Calculated properties

[r2SCAN] NaLa3GeS7 (P63): mean electron mass = 1.20 m_e